Relaxed structures from a DFT study of P on Cd's site in Mg3CdTe4 (P-43m)

They can include metastable forms and reference structures, such as a clean host or a free molecule. Learned potentials proposed many of the starting structures, and made any amorphous part.

A periodic cell (Cd5Mg18PTe24, charge +3), relaxed in r2SCAN+rVV10:
48
Lattice="6.4584 -6.4584 6.4584 6.4584 -6.4584 -6.4584 6.4584 12.9167 0" pbc="T T T"
P 12.914 6.459 -6.43
Te 7.941 -4.986 -4.976
Te 11.426 4.987 -4.976
Te 11.263 -1.696 -4.833
Te 8.11 1.696 -4.832
Mg 9.689 0.002 -3.295
Mg 9.743 -6.575 -3.2
Mg 6.351 -3.172 -3.214
Mg 13.022 3.175 -3.217
Mg 9.63 6.58 -3.202
Te 11.225 -4.804 -1.69
Te 8.122 -1.68 -1.718
Te 11.254 1.683 -1.716
Te 8.149 4.803 -1.697
Te 4.799 -4.785 -1.619
Te 14.477 -1.605 -1.6
Te 4.894 1.605 -1.601
Te 14.571 4.79 -1.619
Te 7.926 11.446 -1.451
Te 11.443 -11.444 -1.445
Mg 16.088 -3.264 -0.131
Mg 3.282 3.258 -0.126
Cd 6.457 -6.456 -0.008
Cd 12.883 -6.356 -0.002
Mg 9.7 -3.201 -0.012
Cd 6.549 -0.062 -0.007
Cd 12.825 0.062 -0.004
Mg 9.67 3.201 -0.013
Cd 6.492 6.349 -0.007
Mg 9.656 -9.636 0.139
Mg 9.712 9.642 0.137
Te 8.091 -4.823 1.593
Te 11.262 -1.612 1.633
Te 8.108 1.613 1.634
Te 11.278 4.827 1.59
Te 11.249 -8.012 1.669
Te 4.881 -1.685 1.667
Te 14.49 1.69 1.668
Te 8.121 8.014 1.665
Mg 9.706 -6.308 3.234
Mg 6.603 -3.208 3.231
Mg 12.901 -3.205 3.205
Mg 9.684 -0.001 3.244
Mg 6.468 3.205 3.207
Mg 12.763 3.209 3.229
Mg 9.662 6.31 3.231
Te 8.062 -1.589 4.88
Te 11.31 1.583 4.878

A periodic cell (Cd5Mg18PTe24, charge +1), relaxed in r2SCAN+rVV10:
48
Lattice="6.4584 -6.4584 6.4584 6.4584 -6.4584 -6.4584 6.4584 12.9167 0" pbc="T T T"
Te 8.034 -4.881 -4.87
Te 11.345 4.88 -4.889
Te 11.273 -1.658 -4.825
Te 8.104 1.656 -4.816
Mg 9.698 -6.498 -3.225
Mg 6.419 -3.209 -3.231
Mg 9.694 0 -3.24
Mg 12.965 3.217 -3.234
Mg 9.683 6.499 -3.233
Te 11.255 -4.822 -1.651
Te 8.101 -1.656 -1.664
Te 11.284 1.662 -1.665
Te 8.125 4.819 -1.663
Te 4.814 -4.806 -1.632
Te 14.527 -1.627 -1.621
Te 4.837 1.628 -1.623
Te 14.558 4.814 -1.625
Mg 9.684 -9.675 0.04
Cd 6.454 -6.453 -0.002
Cd 12.908 -6.417 0.008
Mg 9.691 -3.221 -0.001
Mg 16.131 -3.238 -0.039
Cd 6.487 -0.017 -0.007
Cd 12.89 0.023 0.001
P 19.367 0.005 0.002
Mg 3.234 3.233 -0.031
Mg 9.683 3.221 -0.005
Cd 6.47 6.411 -0.007
Mg 9.688 9.68 0.041
Te 11.262 -8.063 1.647
Te 8.089 -4.823 1.626
Te 4.841 -1.655 1.646
Te 11.278 -1.629 1.636
Te 8.093 1.633 1.634
Te 11.279 4.827 1.621
Te 8.106 8.063 1.636
Te 14.533 1.662 1.651
Mg 9.68 -6.415 3.241
Mg 6.506 -3.219 3.236
Mg 12.914 -3.222 3.226
Mg 9.679 -0.004 3.228
Mg 6.454 3.221 3.227
Mg 12.854 3.22 3.236
Mg 9.678 6.41 3.232
Te 8.081 -1.616 4.849
Te 11.283 1.608 4.843
Te 4.873 -4.874 4.875
Te 14.475 4.875 4.885

A periodic cell (Cd5Mg18PTe24, charge -1), relaxed in r2SCAN+rVV10:
48
Lattice="6.4584 -6.4584 6.4584 6.4584 -6.4584 -6.4584 6.4584 12.9167 0" pbc="T T T"
Te 7.945 -4.957 -4.949
Te 8.149 1.7 -4.864
Te 11.281 -1.626 -4.806
Te 11.293 4.79 -4.703
Mg 9.62 -6.32 -3.283
Mg 6.593 -3.274 -3.283
Mg 12.903 -3.217 -3.208
Mg 9.697 0.048 -3.238
Mg 6.505 3.235 -3.227
Mg 13.021 3.22 -3.194
Mg 9.721 6.541 -3.208
Te 11.291 -11.189 -1.653
Te 8.169 -8.065 -1.612
Te 11.292 -4.82 -1.608
Te 4.851 -4.73 -1.615
Te 1.653 -1.626 -1.621
Te 8.115 -1.595 -1.626
Te 14.53 -1.628 -1.613
Te 4.834 1.708 -1.594
Te 11.315 1.652 -1.628
Te 8.127 4.857 -1.64
Mg 16.278 -3.112 -0.051
Cd 6.481 -6.427 -0.041
Cd 12.934 -6.439 0.048
Mg 9.709 -3.197 0.001
Cd 6.452 0.018 0.007
Cd 12.937 0.031 0.04
Mg 9.698 3.239 -0.014
Cd 6.499 6.457 0.047
Mg 9.719 -9.663 0.075
Mg 3.231 -3.204 0.083
Mg 3.153 3.167 0.141
Te 8.11 -4.801 1.638
Te 11.303 4.841 1.586
Te 11.311 -8.064 1.713
Te 4.829 -1.582 1.686
Te 11.296 -1.625 1.662
Te 8.106 1.658 1.652
Te 14.525 1.694 1.689
Te 8.17 8.031 1.699
Mg 6.509 -3.172 3.24
Mg 9.712 -6.397 3.274
Mg 9.689 0.003 3.255
Mg 12.855 3.325 3.317
Mg 9.821 6.387 3.353
Te 11.31 1.6 4.846
Te 8.129 -1.621 4.88
P 12.26 5.829 5.849

A periodic cell (Cd5Mg18PTe24, charge -3), relaxed in r2SCAN+rVV10 with forces of up to 0.13 eV/Å left:
48
Lattice="6.4584 -6.4584 6.4584 6.4584 -6.4584 -6.4584 6.4584 12.9167 0" pbc="T T T"
Te 8.005 -4.883 -4.997
Te 11.229 -1.525 -4.904
Te 11.146 3.847 -3.82
Mg 9.919 6.472 -3.664
Mg 9.645 -6.359 -3.4
Mg 6.613 -3.254 -3.315
Mg 9.764 0.243 -3.293
Mg 6.534 3.235 -3.181
Mg 13.396 2.874 -2.865
Te 4.879 -4.81 -1.756
Te 14.491 -1.587 -1.797
Te 11.268 -4.78 -1.713
Te 8.17 -1.532 -1.715
Te 8.107 5.003 -1.719
Te 8.314 -8.026 -1.567
Te 4.826 1.668 -1.644
Te 11.402 1.399 -1.345
Mg 3.244 -3.13 -0.206
Mg 9.758 3.344 -0.174
Cd 6.478 -6.431 -0.087
Cd 6.454 6.556 -0.063
Mg 9.862 -9.749 -0.007
Cd 12.911 -6.407 -0.031
Mg 9.705 -3.163 -0.045
Mg 16.291 -2.783 0.027
Cd 6.49 0.025 -0.038
Mg 3.151 3.233 0.014
Cd 13.137 -0.164 0.232
P 17.567 -0.824 0.8
Te 14.54 -4.705 1.494
Te 8.117 1.743 1.544
Te 8.275 8.075 1.527
Te 8.122 -4.783 1.588
Te 4.854 -1.618 1.566
Te 11.322 4.861 1.579
Te 11.353 -8.05 1.656
Te 11.267 -1.663 1.735
Te 14.528 1.809 1.674
Mg 6.393 3.301 3.116
Mg 6.402 -3.254 3.227
Mg 9.701 0.137 3.227
Mg 9.82 6.532 3.243
Mg 9.647 -6.503 3.251
Mg 12.978 3.407 3.327
Te 8.088 -1.575 4.751
Te 11.248 1.789 4.84
Te 8.018 -7.892 4.933
Te 4.962 -4.884 4.87

A periodic cell (Cd5Mg18PTe24, charge -2, net moment 1 μB), relaxed in r2SCAN+rVV10:
48
Lattice="6.4584 -6.4584 6.4584 6.4584 -6.4584 -6.4584 6.4584 12.9167 0" pbc="T T T"
Te 7.973 -4.928 -4.98
Te 11.204 4.036 -4.044
Mg 9.941 6.54 -3.515
Mg 9.654 -6.352 -3.375
Mg 6.628 -3.246 -3.309
Mg 9.723 0.144 -3.312
Mg 6.54 3.244 -3.205
Mg 13.395 2.937 -2.898
Te 14.494 -1.59 -1.766
Te 4.913 -4.781 -1.698
Te 11.279 -4.792 -1.688
Te 8.167 -1.549 -1.682
Te 4.835 1.675 -1.653
Te 8.146 4.981 -1.715
Te 8.301 -8.021 -1.552
Te 1.527 -1.463 -1.497
Te 11.368 1.52 -1.493
Mg 3.234 -3.126 -0.165
Mg 16.323 -2.892 -0.066
Mg 9.728 3.328 -0.092
Mg 9.871 -9.733 0
Cd 6.499 -6.426 -0.032
Cd 12.909 -6.421 -0.005
Mg 9.715 -3.183 -0.027
Cd 6.468 0.025 -0.034
Mg 3.134 3.186 0.021
Cd 6.475 6.512 -0.039
Cd 13.021 -0.097 0.132
P 17.395 -0.646 0.655
Te 14.575 -4.71 1.495
Te 4.781 4.881 1.549
Te 8.14 -4.787 1.621
Te 4.846 -1.614 1.588
Te 8.118 1.71 1.57
Te 14.546 1.744 1.632
Te 11.338 4.842 1.603
Te 8.258 8.063 1.551
Te 11.343 -8.054 1.686
Te 11.276 -1.641 1.713
Mg 6.405 3.274 3.138
Mg 6.434 -3.228 3.223
Mg 9.696 0.103 3.243
Mg 9.638 -6.511 3.294
Mg 13.027 3.368 3.294
Mg 9.823 6.513 3.251
Te 8.093 -1.581 4.786
Te 11.31 1.746 4.816
Te 4.962 -4.865 4.854

A periodic cell (Cd5Mg18PTe24, net moment 1 μB), relaxed in r2SCAN+rVV10 with forces of up to 0.11 eV/Å left:
48
Lattice="6.4584 -6.4584 6.4584 6.4584 -6.4584 -6.4584 6.4584 12.9167 0" pbc="T T T"
P 6.777 -6.772 -6.129
Te 8.066 -4.783 -4.782
Te 11.258 -1.645 -4.836
Te 8.102 1.667 -4.827
Te 11.29 4.817 -4.8
Mg 9.683 -6.448 -3.222
Mg 6.376 -3.17 -3.226
Mg 9.687 0.014 -3.241
Mg 12.953 3.216 -3.222
Mg 9.664 6.509 -3.236
Te 8.072 -1.615 -1.659
Te 14.567 -1.622 -1.668
Te 8.099 4.819 -1.665
Te 8.109 -8.098 -1.631
Te 4.821 -4.822 -1.628
Te 11.27 -4.797 -1.635
Te 4.792 1.644 -1.638
Te 11.294 1.631 -1.642
Mg 9.75 -9.734 -0.069
Cd 6.471 -6.468 -0.002
Cd 12.913 -6.425 0.004
Mg 9.662 -3.206 -0.014
Mg 16.149 -3.219 -0.042
Cd 6.436 0.008 -0.005
Cd 12.936 -0.012 -0.009
Mg 3.185 3.25 -0.033
Mg 9.688 3.227 -0.021
Cd 6.463 6.43 -0.002
Mg 9.675 9.687 0.007
Te 11.233 -8.052 1.608
Te 8.05 -4.773 1.625
Te 4.802 -1.624 1.633
Te 11.27 -1.625 1.622
Te 8.081 1.646 1.618
Te 14.55 1.667 1.607
Te 11.249 4.844 1.616
Te 8.097 8.073 1.629
Mg 9.641 -6.41 3.2
Mg 12.893 -3.225 3.219
Mg 9.665 0.002 3.218
Mg 6.454 3.24 3.219
Mg 12.862 3.219 3.183
Mg 6.368 -3.258 3.276
Mg 9.749 6.529 3.273
Te 8.051 -1.618 4.804
Te 11.281 1.616 4.819
Te 14.539 4.79 4.783
Te 4.947 -4.935 4.933

A periodic cell (Cd5Mg18PTe24, charge +2, net moment 1 μB), relaxed in r2SCAN+rVV10:
48
Lattice="6.4584 -6.4584 6.4584 6.4584 -6.4584 -6.4584 6.4584 12.9167 0" pbc="T T T"
P 6.457 -6.457 -6.448
Te 7.994 -4.935 -4.926
Te 11.383 4.934 -4.927
Te 11.269 -1.678 -4.835
Te 8.103 1.681 -4.837
Mg 9.686 0.002 -3.283
Mg 9.723 -6.545 -3.226
Mg 6.388 -3.198 -3.232
Mg 12.995 3.197 -3.24
Mg 9.653 6.541 -3.223
Te 11.234 -4.812 -1.683
Te 8.113 -1.672 -1.701
Te 11.266 1.675 -1.707
Te 8.14 4.81 -1.681
Te 4.818 -4.809 -1.632
Te 14.503 -1.62 -1.616
Te 4.873 1.616 -1.612
Te 14.57 4.794 -1.63
Te 11.387 -11.382 -1.513
Te 7.996 11.375 -1.515
Mg 16.119 -3.241 -0.084
Mg 3.258 3.24 -0.081
Cd 12.892 -6.382 -0.011
Mg 9.69 -3.214 -0.011
Cd 6.526 -0.045 -0.009
Cd 12.846 0.038 -0.018
Mg 9.684 3.211 -0.013
Cd 6.488 6.381 -0.005
Cd 12.923 6.448 -0.002
Mg 9.67 -9.659 0.093
Mg 9.714 9.65 0.083
Te 8.095 -4.832 1.612
Te 11.265 -1.619 1.627
Te 8.109 1.62 1.629
Te 14.506 1.669 1.649
Te 11.286 4.82 1.612
Te 11.261 -8.04 1.652
Te 4.871 -1.68 1.654
Te 8.127 8.034 1.652
Mg 9.701 -6.369 3.242
Mg 6.559 -3.224 3.24
Mg 12.906 -3.208 3.208
Mg 9.69 0.003 3.239
Mg 6.465 3.208 3.207
Mg 12.828 3.216 3.239
Mg 9.682 6.359 3.241
Te 8.075 -1.602 4.862
Te 11.307 1.601 4.864

A periodic cell (Cd5Mg18PTe24, net moment 1 μB), relaxed in r2SCAN+rVV10:
48
Lattice="6.4584 -6.4584 6.4584 6.4584 -6.4584 -6.4584 6.4584 12.9167 0" pbc="T T T"
Te 7.924 -4.977 -4.973
Te 11.299 -1.634 -4.798
Te 8.103 1.658 -4.807
Te 11.342 4.858 -4.807
Mg 9.622 -6.302 -3.292
Mg 6.604 -3.277 -3.291
Mg 12.938 -3.209 -3.196
Mg 9.712 0.025 -3.221
Mg 6.48 3.25 -3.201
Mg 13.029 3.242 -3.193
Mg 9.723 6.555 -3.202
Te 11.344 -11.259 -1.593
Te 8.177 -8.055 -1.617
Te 11.291 -4.8 -1.616
Te 4.856 -4.728 -1.617
Te 1.615 -1.571 -1.575
Te 8.118 -1.609 -1.626
Te 14.577 -1.614 -1.598
Te 4.839 1.698 -1.562
Te 11.313 1.684 -1.643
Te 8.158 4.849 -1.643
Cd 6.474 -6.434 -0.023
Cd 12.904 -6.443 0.03
Mg 9.722 -3.184 0.009
Mg 16.179 -3.21 0.022
Cd 6.469 -0.001 0.019
Cd 12.918 0.023 0.009
Mg 9.71 3.242 0.022
Cd 6.481 6.428 0.011
Mg 9.721 -9.633 0.095
Mg 3.262 -3.204 0.098
Mg 3.157 3.164 0.153
Te 8.11 -4.793 1.627
Te 11.316 4.85 1.631
Te 11.303 -8.056 1.737
Te 4.836 -1.594 1.718
Te 11.301 -1.601 1.671
Te 8.11 1.652 1.658
Te 14.55 1.667 1.654
Te 8.126 8.067 1.656
Mg 9.716 -6.347 3.267
Mg 6.555 -3.168 3.25
Mg 9.699 0.027 3.272
Mg 12.915 3.266 3.265
Mg 9.743 6.451 3.275
Te 8.142 -1.612 4.901
Te 11.319 1.643 4.861
P 12.126 5.69 5.683

A periodic cell (Cd5Mg18PTe24, charge -3), relaxed in r2SCAN+rVV10 with forces of up to 0.17 eV/Å left:
48
Lattice="6.4584 -6.4584 6.4584 6.4584 -6.4584 -6.4584 6.4584 12.9167 0" pbc="T T T"
P 7.397 -5.408 -5.423
Te 11.354 4.844 -4.972
Te 8.172 1.636 -4.685
Te 9.079 -3.956 -3.976
Mg 8.96 -6.715 -3.912
Mg 6.314 -3.782 -3.781
Mg 12.782 3.224 -3.302
Mg 9.729 6.305 -3.338
Mg 12.796 -3.175 -3.152
Mg 9.715 -0.141 -3.157
Te 4.742 1.582 -1.657
Te 14.473 4.791 -1.691
Te 11.264 8.011 -1.711
Te 14.573 -1.636 -1.631
Te 11.271 1.6 -1.592
Te 8.061 4.828 -1.641
Te 11.409 -4.924 -1.483
Te 7.947 -1.568 -1.53
Mg 2.505 2.537 -0.281
Mg 9.748 -9.745 -0.188
Mg 3.231 -3.138 -0.224
Mg 9.667 -3.253 -0.1
Cd 6.468 -6.447 -0.013
Cd 12.966 -0.007 0.021
Mg 9.654 3.222 0
Cd 13.034 -6.445 0.132
Mg 16.172 -3.23 0.05
Cd 6.477 0.116 0.097
Cd 6.571 6.612 0.06
Te 11.273 -8.169 1.565
Te 8.08 -4.809 1.637
Te 11.265 -1.65 1.617
Te 4.743 -1.599 1.564
Te 14.603 1.645 1.606
Te 11.265 4.821 1.609
Te 4.966 4.977 1.569
Te 8.209 8.236 1.625
Te 8.098 1.713 1.759
Mg 9.637 -6.602 3.2
Mg 6.287 -3.247 3.21
Mg 12.971 3.256 3.22
Mg 9.717 6.521 3.243
Mg 12.854 -3.248 3.259
Mg 9.69 -0.045 3.261
Te 8.032 -1.688 4.794
Te 11.292 1.635 4.797
Te 14.422 4.899 4.827
Te 11.368 7.965 4.843

A periodic cell (Cd5Mg18PTe24, charge -2, net moment 1 μB), relaxed in r2SCAN+rVV10:
48
Lattice="6.4584 -6.4584 6.4584 6.4584 -6.4584 -6.4584 6.4584 12.9167 0" pbc="T T T"
Mg 6.539 -6.44 -6.367
Te 8.744 -3.605 -5.393
Te 11.266 4.79 -4.883
P 7.477 -5.47 -4.302
Mg 6.615 -3.314 -3.381
Mg 9.56 -6.403 -3.339
Mg 9.741 -0.067 -3.308
Mg 6.507 3.162 -3.257
Mg 12.914 3.279 -3.212
Mg 9.789 6.493 -3.225
Te 11.252 -4.799 -1.728
Te 8.114 -1.634 -1.653
Te 14.603 -1.622 -1.664
Te 11.279 1.638 -1.652
Te 4.819 1.77 -1.659
Te 8.152 4.849 -1.689
Te 8.126 -8.127 -1.575
Te 4.792 -4.706 -1.592
Cd 12.931 -6.51 -0.169
Cd 6.442 0.106 -0.163
Cd 6.481 -6.375 -0.064
Mg 9.758 -9.706 0.011
Mg 16.152 -3.283 -0.03
Mg 9.715 -3.209 -0.028
Mg 3.231 -3.113 0.031
Cd 12.948 0.014 -0.037
Mg 9.705 3.26 -0.013
Cd 6.561 6.519 -0.015
Te 11.336 -8.087 1.607
Te 14.56 -4.887 1.559
Te 8.127 -4.801 1.622
Te 11.349 -1.631 1.603
Te 4.862 -1.521 1.613
Te 14.589 1.634 1.633
Te 8.118 1.657 1.595
Te 4.944 4.908 1.554
Te 11.32 4.872 1.605
Te 8.151 8.169 1.675
Mg 9.832 -6.382 3.225
Mg 6.514 -3.125 3.205
Mg 9.721 0.018 3.18
Mg 6.459 3.289 3.157
Mg 12.986 3.304 3.209
Mg 9.763 6.512 3.248
Te 8.114 -7.978 4.817
Te 8.195 -1.616 4.759
Te 11.356 1.671 4.767
Te 4.956 -4.823 4.852

A periodic cell (Cd5Mg18PTe24, charge -1), relaxed in r2SCAN+rVV10:
48
Lattice="6.4584 -6.4584 6.4584 6.4584 -6.4584 -6.4584 6.4584 12.9167 0" pbc="T T T"
Mg 6.648 -6.294 -6.37
Te 8.985 -2.933 -5.715
Te 8.165 1.573 -4.915
Te 11.403 4.899 -4.871
P 7.865 -4.928 -4.644
Te 11.537 -1.571 -4.594
Mg 9.573 -6.315 -3.422
Mg 6.555 -3.292 -3.324
Mg 6.52 3.097 -3.257
Mg 9.75 6.465 -3.25
Mg 9.678 -0.053 -3.221
Mg 12.922 3.233 -3.232
Te 8.129 -8.057 -1.706
Te 11.202 -4.805 -1.682
Te 4.815 1.722 -1.664
Te 8.152 4.782 -1.689
Te 4.814 -4.783 -1.632
Te 8.08 -1.654 -1.621
Te 14.641 -1.641 -1.59
Te 11.278 1.64 -1.634
Mg 9.706 -9.66 -0.053
Cd 6.478 -6.446 -0.063
Cd 6.398 0.064 -0.127
Cd 12.819 -6.439 -0.038
Mg 3.2 -3.195 -0.025
Mg 9.676 -3.211 0.015
Mg 16.26 -3.221 0.029
Cd 12.931 0.006 -0.017
Mg 9.697 3.217 0.031
Cd 6.534 6.41 -0.046
Te 11.279 -8.116 1.629
Te 8.106 -4.856 1.625
Te 11.361 -1.68 1.628
Te 4.78 -1.573 1.572
Te 8.14 1.549 1.631
Te 14.582 1.648 1.612
Te 11.318 4.828 1.622
Te 8.119 8.079 1.641
Mg 6.353 -3.278 3.105
Mg 9.753 -0.078 3.228
Mg 12.966 3.252 3.233
Mg 9.74 6.458 3.241
Mg 9.786 -6.427 3.264
Mg 6.602 3.114 3.332
Te 7.887 -1.58 4.661
Te 8.07 -8.012 4.842
Te 11.333 1.602 4.811
Te 4.885 -4.86 4.864

A periodic cell (Cd5Mg18PTe24, charge -3), relaxed in r2SCAN+rVV10:
48
Lattice="6.4584 -6.4584 6.4584 6.4584 -6.4584 -6.4584 6.4584 12.9167 0" pbc="T T T"
Mg 6.472 -6.453 -6.445
Te 8.938 -3.946 -5.083
Te 8.081 1.564 -4.866
Te 11.201 4.708 -4.94
P 7.198 -5.691 -4.282
Mg 9.484 -6.194 -3.413
Mg 6.705 -3.409 -3.396
Mg 9.753 -0.066 -3.3
Mg 6.51 3.205 -3.254
Mg 12.951 3.368 -3.22
Mg 9.886 6.505 -3.249
Te 14.569 -1.632 -1.708
Te 11.308 1.676 -1.67
Te 4.814 1.809 -1.662
Te 8.178 4.897 -1.706
Te 8.207 -8.111 -1.552
Te 11.287 -4.819 -1.645
Te 8.105 -1.613 -1.631
Te 4.809 -4.688 -1.54
Cd 12.975 -6.56 -0.167
Cd 6.405 0.112 -0.155
Cd 6.525 -6.387 -0.068
Mg 16.082 -3.335 -0.073
Cd 12.966 0.033 -0.056
Mg 9.8 -9.706 0.04
Mg 9.732 -3.186 -0.021
Mg 9.701 3.274 -0.032
Cd 6.545 6.531 -0.016
Mg 3.239 -3.081 0.061
Te 4.889 4.924 1.484
Te 11.4 -8.119 1.647
Te 8.137 -4.779 1.633
Te 11.352 -1.581 1.603
Te 14.62 1.62 1.641
Te 8.087 1.705 1.58
Te 11.329 4.87 1.6
Te 4.823 -1.467 1.653
Te 8.137 8.19 1.669
Mg 6.349 3.293 3.126
Mg 9.871 -6.369 3.21
Mg 6.532 -3.054 3.201
Mg 9.649 0.032 3.166
Mg 13.002 3.298 3.2
Mg 9.746 6.515 3.222
Te 11.341 1.672 4.73
Te 8.132 -7.979 4.79
Te 4.936 -4.8 4.789
Te 8.252 -1.641 4.773

A periodic cell (Cd5Mg18PTe24, net moment 1 μB), relaxed in r2SCAN+rVV10:
48
Lattice="6.4584 -6.4584 6.4584 6.4584 -6.4584 -6.4584 6.4584 12.9167 0" pbc="T T T"
Mg 6.59 -6.323 -6.384
Te 8.131 1.587 -4.865
Te 11.392 4.895 -4.855
P 7.925 -4.908 -4.718
Te 11.504 -1.586 -4.613
Mg 9.591 -6.322 -3.381
Mg 6.528 -3.312 -3.316
Mg 6.5 3.189 -3.25
Mg 9.733 6.459 -3.252
Mg 9.712 0.015 -3.185
Mg 12.95 3.248 -3.237
Te 8.137 -8.042 -1.691
Te 11.22 -4.805 -1.67
Te 8.081 -1.645 -1.674
Te 8.143 4.796 -1.664
Te 11.326 -11.305 -1.58
Te 4.838 -4.808 -1.649
Te 14.638 -1.638 -1.584
Te 4.814 1.673 -1.65
Te 11.323 1.655 -1.621
Cd 6.437 0.013 -0.064
Mg 9.664 9.702 -0.053
Mg 9.699 -9.648 -0.029
Cd 6.472 -6.465 -0.041
Cd 12.835 -6.435 -0.023
Mg 9.668 -3.201 -0.004
Cd 12.96 0.01 0.003
Mg 9.715 3.225 0.022
Cd 6.538 6.437 -0.029
Mg 16.236 -3.221 0.051
Te 2.716 3.3 0.513
Te 8.086 -4.827 1.616
Te 11.332 -1.658 1.615
Te 4.752 -1.577 1.566
Te 8.133 1.573 1.622
Te 14.58 1.663 1.636
Te 11.313 4.829 1.634
Te 8.134 8.083 1.642
Te 11.293 -8.097 1.65
Mg 6.315 -3.282 3.102
Mg 9.692 -6.448 3.24
Mg 9.755 -0.038 3.217
Mg 12.937 3.241 3.247
Mg 6.605 3.13 3.341
Mg 9.739 6.459 3.25
Te 7.883 -1.576 4.633
Te 11.314 1.604 4.84
Te 8.049 -8.024 4.856

A periodic cell (Cd11Mg36PTe48, charge +1), relaxed in r2SCAN+rVV10:
96
Lattice="6.4584 12.9167 6.4584 6.4584 6.4584 -12.9167 -6.4584 12.9167 -6.4584" pbc="T T T"
Te 1.57 20.949 -17.802
Mg 0.041 16.131 -16.13
Mg 3.237 19.331 -16.135
Te 4.815 14.562 -14.558
Te 1.628 17.743 -14.536
Mg 3.22 9.697 -12.874
Cd -0.002 12.918 -12.913
Mg 3.232 16.145 -12.904
Cd -0.002 19.375 -12.887
Mg 3.224 22.594 -12.916
P 6.457 32.28 -12.915
Te 4.829 11.294 -11.287
Te 1.631 14.549 -11.279
Te -1.643 17.734 -11.273
Te 4.822 17.747 -11.279
Te 1.636 21.011 -11.274
Te 8.105 21.006 -11.268
Te 4.82 24.187 -11.283
Mg 3.216 6.499 -9.674
Mg -0.007 9.695 -9.682
Mg 6.416 9.696 -9.678
Mg 3.228 12.922 -9.682
Mg 9.679 12.908 -9.694
Mg -3.219 12.957 -9.699
Mg 0.004 16.15 -9.684
Mg 6.451 16.146 -9.691
Mg 3.22 19.368 -9.68
Mg 6.454 22.597 -9.684
Mg 3.231 25.826 -9.693
Te 4.827 8.087 -8.082
Te 1.642 11.275 -8.098
Te 8.091 11.261 -8.11
Te -1.628 14.545 -8.087
Te 4.826 14.553 -8.093
Te 1.625 17.744 -8.079
Te 8.081 17.745 -8.087
Te 4.811 21.013 -8.093
Te 1.637 24.196 -8.101
Te 8.104 24.18 -8.086
Te 4.824 27.476 -8.107
Mg 3.233 3.236 -6.464
Cd 0.002 6.46 -6.459
Mg 3.231 9.691 -6.45
Cd 0.027 12.916 -6.458
Cd 6.466 12.919 -6.467
Mg 3.227 16.144 -6.46
Mg 9.676 16.136 -6.497
Mg -3.222 16.153 -6.497
Cd 6.43 19.376 -6.458
Mg 3.216 22.601 -6.458
Mg -3.216 9.673 -6.419
Cd -0.012 19.377 -6.449
Te 11.335 17.796 -4.87
Te 1.635 8.09 -4.825
Te -1.624 11.284 -4.829
Te 4.835 11.286 -4.831
Te 1.64 14.552 -4.821
Te 8.112 14.562 -4.83
Te -1.654 17.719 -4.823
Te 4.815 17.739 -4.821
Te 1.625 21.02 -4.802
Te 8.079 21.008 -4.825
Te 4.801 24.202 -4.814
Mg 0.042 3.237 -3.237
Mg -3.222 6.448 -3.222
Mg 3.231 6.463 -3.227
Mg 0.008 9.686 -3.226
Mg 6.454 9.685 -3.229
Mg 3.234 12.91 -3.236
Mg -0.001 16.136 -3.232
Mg 6.456 16.144 -3.24
Mg 3.222 19.368 -3.226
Mg -0.042 22.595 -3.241
Te 8.101 17.744 -1.655
Te 1.627 4.834 -1.627
Te 4.82 8.094 -1.631
Te 1.635 11.287 -1.636
Te -1.651 14.544 -1.649
Te 4.822 14.555 -1.646
Te 1.633 17.728 -1.636
Te -1.637 20.999 -1.635
Te 4.809 21.018 -1.633
Te 1.584 24.253 -1.582
Cd 0 6.49 0.001
Mg 3.223 9.687 -0.007
Cd -0.001 12.914 0
Cd 6.457 12.917 -0.028
Mg 3.231 16.138 -0.002
Cd -0.003 19.351 -0.002
Te 1.642 8.103 1.643
Te 4.827 11.288 1.623
Te 8.09 14.548 1.621
Te 4.831 17.72 1.647
Te 1.633 20.994 1.633
Mg 3.217 12.877 3.219
Te 4.883 14.495 4.884
